When the etch step (*O)3Si(OSi(CH3)3) + HF(g) + NH3(g) → (*O)2SiF(OSi(CH3)3) + *OH + NH3(g) (HF breaking the Si-O back bond, with NH3 as the proton's relay) on SiO₂ (amorphous) with 2.1 × 10¹⁴ OSiMe3/cm² and 2.1 × 10¹⁴ OH/cm² (initial coordination shell of the reacting Si: 4 O at 1.59, 1.61, 1.65 and 1.65 Å, scissile bond 1.61 Å, supercell area 1.45 nm²) is calculated with HSE06-D3(BJ)//r2SCAN+rVV10 with a CCSD(T) cluster correction (remark: r2SCAN+rVV10 missed its lab check on barriers; one patch of a glass that a learned potential made; one site of one small amorphous model), the Ea (from the adsorbed state) is 0.91 eV, the ETS (relative to separated reactants) is -0.33 eV and the E(TS) − E(adsorbed products) is 0.31 eV.